PdMoTi2(110) surface in Fm-3m, #225, 11.0 Å slab by r2SCAN meta-GGA -> vacuum work function 4.4 eV
Al5RhIr4(110) surface in P4/mmm, #123, 8.5 Å slab by GGA-PBEsol -> vacuum work function 5.1 eV